HSE predicts that rhombohedral YAuO2 (R-3m) has a calculated E_g^dir of 3.61 eV and a calculated SOC-corrected band gap of 3.33 eV.

r²SCAN predicts that a (10-1)-oriented monoclinic HAs3O6 surface (P2_1/c) has a semilocal EA of 2.58 eV and an IE (semilocal DFT) of 7.15 eV.

r2SCAN+rVV10 gives orthorhombic InAsSe3 (Cmc2_1) a D_calc of 5.72 g cm⁻³, an energy above the lowest-energy combination of other phases of 4 meV per atom and a cohesive energy E_c of 3.15 eV atom⁻¹.

an estimate of Ce³⁺'s light (r2SCAN+U ΔSCF and a learned potential's force constants) predicts that trigonal Ca3Al3SbSi2O14 (P321) has a predicted Stokes shift ΔS of the Ce³⁺ activator of 0.43 eV and an estimated FWHM of each of the two Ce³⁺ emission bands at 300 K of 266 meV.

HSE gives orthorhombic LaTaON2 (lanthanum tantalum oxynitride) (Fmmm) a calculated VBM–CBM gap of 1.65 eV. As measured, LaTaON2 (phase not stated) has an optical gap of 2.0 eV (powder, diffuse reflectance onset).

HSE predicts that monoclinic PdAl15W8O48 (C2) has a D_calc of 6.79 g cm⁻³ and an energy above the lowest-energy combination of other phases of 86 meV per atom.

r2SCAN+rVV10 predicts that Zn3BeS4 (R3m) has a volume per atom of 18.1 Å³/atom.

HSE predicts that orthorhombic Cu3SbS4 (Pmn2_1) has a calculated VBM–CBM gap of 0.48 eV. When Cu3SbS4 (famatinite, I-42m) is measured, the band gap is 0.74 eV (298 K).

r2SCAN+rVV10 gives Li2Ni2C (P4/mmm) a volume per atom of 10.9 Å³/atom.

r²SCAN gives a (130)-oriented orthorhombic Mg3RhIn surface (Cmcm) an E_surf of 0.99 J/m2.

r²SCAN predicts that trigonal Li18AuTa17O36 (P3m1) has a D_calc of 9.53 g cm⁻³, an energy above the lowest-energy combination of other phases of 86 meV per atom and a cohesive energy E_c of 6.24 eV atom⁻¹.

r2SCAN+rVV10 gives tetragonal Th2Sb3Se (P4mm) an elongation of the crystal's equilibrium form of 1, a flatness of the equilibrium crystal shape of 1.09, a percentage area of the main crystallographic form in the equilibrium habit of 53 %, a mean surface energy of the equilibrium morphology of 0.885 J/m2, a nanoparticle formation energy (size 5 nm) of -1.018 eV atom⁻¹ and a sphericity of the Wulff shape of 0.91.

r²SCAN predicts that Na5GdMo4O16 (I41/a) has a D_calc of 4.08 g cm⁻³, an energy above the lowest-energy combination of other phases of -1 meV per atom and a cohesive energy E_c of 5.39 eV atom⁻¹.

HSE predicts that Ba2CaTeO6 (Fm-3m) has an electronic contribution to the dielectric constant of 3.53, a minimum optical phonon frequency at q = 0 of -34 cm⁻¹ and a highest zone-centre phonon wavenumber with the longitudinal-optical (LO) correction of 764 cm⁻¹.

r2SCAN+rVV10 gives the (110) surface of Hg2SnSiAs4 (I-4) an E_surf of 0.63 J/m2.

r2SCAN, for its lowest face predicts that Ti2SnN (P63/mmc) has a surface formation energy per unit area of 1.22 J/m2 and a WF of 3.61 eV.